Sc3Se2Te2 (C2/m) by SevenNet-l3i5 (machine-learned potential) => lowest ω_opt(Γ) (< 0 if imaginary) 63.44 cm⁻¹